Calculated properties

When the band of the O-H stretch of weakly hydrogen-bonded OH bonded to Si (2 modes per cell) at the reacting site before the step O-H* + SiMe2(NMe2)2 → O-SiMe2(NMe2)* + HNMe2 on α-cristobalite SiO₂(101) with a single-silanol density of 4.9 nm⁻² (1.6 nm² cell) is calculated with DFT-PBEsol, the ⟨d⟩ of the stretching bonds is 0.985 Å.
We ran RPBE on Al-Ti divacancy in Al₃Ti (titanium trialuminide) (I4/mmm) (D022 structure) (remark: the same calculation in r2SCAN missed its lab check on diffusion in compounds) and found that its migration barrier perpendicular to the c axis is 1.28 eV and its activation energy for diffusion in the basal plane (formation + migration), stoichiometric crystal at 300 °C is 4.37 eV.
We ran r²SCAN ΔSCF on r²SCAN+rVV10 geometries on a Hf atom (in Br3Hf; bonded to 3 Br, and to 3 O of the surface) of reacted HfBr4 (split into Br3Hf (on Hf and O) and Br (on Hf)) on hydroxyl-covered monoclinic HfO₂(-111) with OH densities of 2.3 nm⁻² (terminal) and 2.3 nm⁻² (bridging) (coverage 0.76 per nm²) (remark: its lab check passed, but had no case like this; its calibration, in a metal, may not carry over; other products may be lower; less sure for a transition metal in a compound) and found that its Hf 4f7/2 XPS binding energy referred to the vacuum level of the surface before adsorption and calibrated to a single measured peak is 22.18 eV.
When a free-standing 1.1 nm thick (111) film of Rh (rhodium metal) (Fm-3m) (5 atomic layers, with 8 H atoms/nm² adsorbed in an ordered layer on the top face, 300 K, current along [10-1]) is calculated with RPBE on rescaled r²SCAN geometries (remark: not checked against measurements; functionals differ widely on its moments), the ballistic Landauer conductance per width is 23.6 G₀/nm, the conductance per unit cross-section in the ballistic limit is 1.64 ×10¹⁵ S/m², the ballistic conductance per unit area relative to bulk is 0.727, the conductivity ratio σ/σ_bulk assuming equal, constant relaxation times is 0.538 and the fraction of the adsorbate-free film's ballistic conductance along the same lattice direction is 0.902.
When an ordered monolayer of the alkyne C14H26 (R-C≡CH → RCC* + ½ H2, R = dodecyl) on clean cobalt (0001) surface (5.44 molecules per nm², 2 per cell) is calculated with optB88-vdW on rev-vdW-DF2 geometries (remark: this kind of calculation missed its lab check; such changes were mostly too negative; noisy by about 0.05 eV), the work-function modification Δϕ due to the coating is -1.41 eV.
We ran optB86b-vdW on r²SCAN geometries on TaTiN₂ (I4₁/amd) (an ordered alloy) and found that its formation energy is -1.5 eV atom⁻¹.
We ran HISS on N-doped amorphous Ga-Zn-O (one N_O, Ga:Zn = 1:5) (at an O site originally bonded to Ga at 1.82 Å, Ga at 1.84 Å, Zn at 1.98 Å) (remark: a learned potential made the glass; not checked against measurements, and a related check on crystals missed; one site in one model) and found that its O-vacancy filling reaction energy vs. ½N₂ (q_empty = 0, q_filled = -1, EF at CBM, favorable below zero) is -1.05 eV and its O-vacancy filling reaction energy vs. ½N₂ (q_empty = +2, q_filled = -1, EF at CBM, favorable below zero) is -1.85 eV.
When an isolated Zr⁰–Ba⁰ atom pair (lowest electronic state found, relative to the separate atoms) is calculated with scalar-relativistic MP2 (remark: not checked against measurements), the interaction energy at a separation of 1.4 Å is 59.18 eV, the interaction energy at a separation of 1.5 Å is 39.79 eV, the interaction energy at a separation of 1.6 Å is 26.60 eV, the interaction energy at a separation of 1.8 Å is 11.45 eV, the interaction energy at a separation of 2 Å is 4.242 eV and the interaction energy at a separation of 2.2 Å is 0.930 eV.
When wurtzite GaN with B on 20.8% of the cation sites (stress-free, one quasi-random Ga38B10N48 cell) is calculated with DFT-PBEsol (remark: not checked against measurements), the ε11^S (static, ⊥ c) is 10.28 and the low-frequency dielectric constant for E ∥ c, clamped cell is 12.85.
When Cu₂Sc (I4/mmm) is calculated with PBEsol + Boltzmann transport (remark: the same calculation in r2SCAN missed its lab check), the electrical resistivity due to phonon scattering at 373 K, current along a is 14.3 uOhm cm, the c-axis phonon-limited resistivity at 373 K is 17.5 uOhm cm and the average electrical resistivity over crystal directions at 373 K, phonon scattering only is 15.2 uOhm cm.
We ran RPBE on r²SCAN geometries on dissolved Al in IrO₂ (iridium dioxide) (P4₂/mnm) (rich limits set by the pure elements or spontaneous vacancies, ignoring other compounds) (remark: the same calculation in r2SCAN missed its lab check) and found that its Q (V_Ir mechanism, equilibrium, Ir-rich, from the most stable site) is 6.32 eV and its equilibrium activation energy Q for diffusion via Ir vacancies in the O-rich limit, measured from its lowest-energy site is 4.49 eV.
When BeTa₂ (I4/mcm) (r2SCAN structure) is calculated with HSE06 + Boltzmann transport with a constant mean free path (remark: the same calculation in r2SCAN missed its lab check), the ordinary low-field Hall coefficient RH for B ∥ a at 295 K (negative for electrons) is 1.98 ×10⁻¹⁰ m³/C, the RH (ordinary, B → 0, B ∥ c, T = 295 K, negative if electron-like) is 6.79 ×10⁻¹⁰ m³/C and the orientation-averaged normal Hall coefficient at 295 K (low field, negative for n-type conduction) is 3.59 ×10⁻¹⁰ m³/C.
When an O atom (neighbours Ga at 1.83 Å (which has 4 O), Ga at 1.85 Å (4 O), In at 2.18 Å (5 O), In at 2.40 Å (6 O); 2.96 Å from the defect) at interstitial H (charge -1; as H on metal; nearest metals Ga at 1.6 Å, In at 2.9 Å, Zn at 2.9 Å, In at 3.1 Å and Zn at 3.1 Å) in amorphous InGaZnO4 of low density (4.75 g/cm³) is calculated with HSE06 ΔSCF on r²SCAN geometries (remark: not checked against measurements; a learned potential made the glass; the structure isn't a minimum in HSE06; usually not the lowest form at this charge; includes a lasting rearrangement of the glass; without the cell's charged background, about 0.2 eV higher per unit of positive charge), the XPS chemical shift ΔEb of the O 1s level relative to its mean in the defect-free film is 0.01 eV.
When baddeleyite-type TiO2 with 4 Zr for Ti in 8 formula units (one quasi-random cell, stress-free, space group P1) is calculated with r²SCAN+rVV10 (remark: not checked against measurements; functionals give different forms of the baddeleyite-type cell; the baddeleyite-type cell's phonons weren't tested), the mean distance between zirconium and its coordinating neighbours is 2.118 Å, the Zr-site ECoN is 6.3, the mean distance between titanium and its coordinating neighbours is 1.937 Å and the Ti-site ECoN is 5.2.
We ran r²SCAN+rVV10 on the reaction Ga* + 3 HCl(g) + 2 pyridine(g) → Ga vacancy holding 3 H + GaCl3(py)2(g) (py = pyridine) at a top Ga atom (originally bonded to 3 O) on bare (010) surface of β-Ga₂O₃ (1.37 nm² cell) (remark: not checked against measurements; the surface is metastable, as it has a lower form) and found that its overall reaction energy, normalized per atom removed is -6.09 eV.
We ran optB88-vdW//rev-vdW-DF2 on adsorbed Al(CH₃)₂ on the Al/Ni-terminated (110) surface of NiAl at a cyclopentadienyl precoverage of 2.4 nm⁻² (1.64 nm² cell) (remark: the same calculation in rev-vdW-DF2 missed its lab check on clean surfaces; the search may have missed a lower arrangement of the layer) and found that its formation energy E_f with respect to solid aluminum and gaseous CH₄ and H₂ is 0.11 eV.
We ran r²SCAN+rVV10 on the reaction Al* + TaCl5(g) → [1 Ta in Al's place, with 2 Cl adsorbed]* + AlCl3(g) at a top Al atom (originally bonded to 3 O) on clean (0001)-oriented α-Al₂O₃ slab (1.37 nm² cell) (remark: not checked against measurements) and found that its reaction energy of the conversion is -2.14 eV.
We ran B2GP-PLYP-D3(BJ)//ωB97X-D3(BJ) on the gas-phase dissociative ionization e⁻ + Te(OH)(OEt) → Te(OEt) + OH⁺ + 2 e⁻ (remark: not checked against measurements) and found that its thermodynamic energy threshold E_thr at 0 K is 15.75 eV.
We ran RPBE//rev-vdW-DF2 on the reaction RhCp(CO)2* + H* → Rh(CO)2* + CpH* on Si-terminated MnP-type RhSi(011) (axes b < a < c) (remark: the path may rise further; a lower path, on which other bonds change too, may exist; only an estimate, as no saddle converged) and found that its activation barrier from reactants adsorbed at infinite separation is 1.33 eV.
When an isolated Na⁰–Cs⁰ atom pair (lowest electronic state found, head-on collision, by centre-of-mass energy) is calculated with scalar-relativistic ωB97M-V (remark: not checked against measurements), the minimum interatomic separation R_min in a collision at 1000 eV is 0.526 Å.
We ran DFT-HSE06 on Al2NiSc (Cmcm) (remark: not checked against measurements) and found that its specific Sharvin conductance, (111) plane is 0.521 ×10¹⁵ S/m² and its orientation-averaged ballistic conductance per unit area is 0.472 ×10¹⁵ S/m².
We ran DD-PBE0 on r²SCAN+rVV10 geometries on a superlattice of alternating rutile TiO₂ and GeO₂ layers in the (110) orientation (1 and 1 cation planes in turn, stress-free, space group Pmmm) (remark: not checked against measurements) and found that its calculated electronic band gap is 3.0 eV.
When gaseous RuCpH⁻ (doublet, anion of: (cyclopentadienyl)hydridoruthenium) is calculated with ωB97M-V//ωB97X-D3(BJ) (remark: a ground state's spin is unsure), the ΔE_elec (quartet − doublet) is 0.01 eV.
We ran ωB97X-D3(BJ) on gaseous Ti(SiH3)4⁻ (doublet, anion of: tetrakis(silyl)titanium) and found that its r(Ti-Si) (center to ligand) is 2.629 Å, its narrowest Si–Ti–Si angle is 96 ° and its largest silicon–titanium–silicon bond angle is 116 °.
We ran harmonic transition-state theory on optB88-vdW//rev-vdW-DF2 on the reaction CH3C(CH3)NC* → CH3C(CH2)NC* + H* on Ni/Si-terminated NiSi(111) precovered with 13.0 Si per nm² (1.16 nm² cell) (remark: the same calculation in rev-vdW-DF2 missed its lab check on clean surfaces' barriers) and found that its decadic logarithm of the forward rate coefficient in s⁻¹ at 200 °C is 5.1, its decadic logarithm of the forward rate coefficient in s⁻¹ at 300 °C is 6.3 and its decadic logarithm of the forward rate coefficient in s⁻¹ at 400 °C is 7.2.
When an isolated pair of neutral B and Mg atoms (lowest electronic state found, relative to the separate atoms) is calculated with scalar-relativistic MP2 (remark: not checked against measurements), the interaction energy at a separation of 0.07 Å is 7905.1 eV, the interaction energy at a separation of 0.1 Å is 4724.0 eV, the interaction energy at a separation of 0.125 Å is 3321.8 eV, the interaction energy at a separation of 0.15 Å is 2445.0 eV, the interaction energy at a separation of 0.2 Å is 1467.7 eV and the interaction energy at a separation of 0.25 Å is 980.9 eV.
When the gas-phase reaction SeH(NiPr2) → Se + HNiPr2 is calculated with ωB97M(2)//PBE0-D3(BJ) (remark: not checked against measurements), the ΔH_298K for the reaction is 118.1 kJ mol⁻¹.
When the reaction Mo(CO)6 → Mo(CO)5* + CO* at a full inhibitor layer of 2,2,6,6-tetramethyl-3,5-heptanedione (enol) (bound by Hthd → C11H19O2* + ½ H2; 1.3 per nm²) on bare Mo(110) (1.54 nm² cell, gas at 10 Pa) is calculated with transition-state theory on rev-vdW-DF2//r²SCAN+rVV10 (remark: not checked against measurements; from a constrained structure, not a true saddle; the rate leaves out the wait in a deeper state, so may be far too fast; the top may be a constrained point on the way into the layer; with estimated vibrations), the log10 of net reaction events per site per second at 150 °C, disregarding competing reactions is 0.5, the log10 of net reaction events per site per second at 250 °C, disregarding competing reactions is 0.0 and the log10 of net reaction events per site per second at 350 °C, disregarding competing reactions is -0.2.
We ran optB88-vdW//rev-vdW-DF2 on the dissociation of adsorbed SiCl₃I into adsorbed SiCl₂I and adsorbed Cl on the Ru/Si-terminated (110) surface of CsCl-type RuSi (remark: the same calculation in rev-vdW-DF2 missed its lab check; only an estimate, as no saddle converged) and found that its ETS − EIS, with the adsorbed reactant as initial state is 0.17 eV and its apparent activation barrier, referenced to the gas-phase reactant is -0.62 eV.
When the reaction MoO2Br2 → MoO2Br2* (between the inhibitors) at a full inhibitor layer of aniline (bound by aniline → C6H6N* + ½ H2; 4.5 per nm²) on bare TiN(100) (1.78 nm² cell) is calculated with rev-vdW-DF2//r²SCAN+rVV10 (remark: not checked against measurements), the energy change of reaction from isolated reactants to adsorbed products is -1.99 eV.
When an O atom (bonded to 3 In and 1 Zn; 3.54 Å from the defect) at interstitial H (charge -1; as H on metal; nearest metals In at 1.8 Å, In at 2.0 Å, Ga at 2.1 Å, In at 2.6 Å and In at 3.5 Å) in amorphous 4:2:3 indium-gallium-zinc oxide is calculated with HSE06 on r²SCAN geometries (remark: such values missed their lab check; a learned potential made the glass; usually not the lowest form at this charge; the sign means little, as η is near 1), the electric quadrupole coupling constant C_Q of the O-17 nucleus is 3.06 MHz.
When the gas-phase dissociative electron attachment e⁻ + ReOF2 → ReOF + F⁻ is calculated with CCSD(T)//ωB97X-D3(BJ) (remark: not checked against measurements; some of this molecule's thresholds have a large triples correction), the thermodynamic energy threshold E_thr at 0 K is 2.06 eV.